{"compound": "orthorhombic IrB (iridium boride)", "space_group": "Cmcm", "system": "(100) facet, 4.0 Å film", "method": "LDA", "density of states N(E) averaged over approximately E_F ± 0.2 eV [states/eV per atom]": 0.603}